Simulation summary

According to r²SCAN+rVV10, the (110) surface of Ag2InGaTe2Se2 (space group C2) has an E_surf of 0.4 J/m2. At the the study of doping limits (r²SCAN, against HSE06's band edges) level, Li2ZnGeO4 (space group Pc) shows an EC − EF at the n-type doping limit of 0.55 eV and a p-type doping limit above the VBM of 1.74 eV. According to r²SCAN, a (101̄1)-oriented surface of Hf₂GeP (space group P6₃/mmc, hexagonal) has an E_surf of 1.6 J/m2. At the r²SCAN level, Y8VNi7Bi8 (space group F-43m) shows an atomic volume of 23 A^3/atom. At the r²SCAN level, the (001) surface of Sr3CaSi2O8 (space group C2/c) (remark: may be polar) shows an E_surf of 2.0 J/m2. According to r²SCAN, a (1 1 2)-oriented surface of Hf₃ZrN₂ (space group C2/m, monoclinic) has a work function φ of 3.9 eV. According to r²SCAN, Nb₅Si₃B (space group P6₃/mcm, hexagonal) has a formation energy of -0.8 eV/atom. According to r²SCAN, HfP2S6 (space group Fdd2) has an atomic volume of 28 A^3/atom. At the r²SCAN level, OsAsSe (space group P2₁/c, monoclinic) shows an atomic volume of 18 A^3/atom. At the r²SCAN level, a (0 1 0)-oriented surface of Sc₈Sb₄Te₃ (space group C2/m, monoclinic) shows an E_surf of 0.5 J/m2. At the r²SCAN level, SrNiGe (space group Pnma, orthorhombic) shows a K0 of 52 GPa. At the r²SCAN level, the (10-10) surface of Hf3Os3GeSb2 (space group P-62m) shows an E_surf of 1.6 J/m2. According to HSE06+D3, HgGeTe (space group P3m1) has a density of 8.58 g/cm^3 and a formation energy ΔEcp relative to the most competing phases of 149 meV per atom. At the r²SCAN, from the Fermi surface level, Hf₃Co₈Cu (space group R3m, rhombohedral) shows an average unscreened plasma frequency of 2.82 eV. At the RPBE level, the (001) surface of Pd4B (space group C2/c) shows a work function φ of 4.8 eV. At the r²SCAN level, BaPtAl₆ (space group Imm2, orthorhombic) shows a K0 of 74 GPa.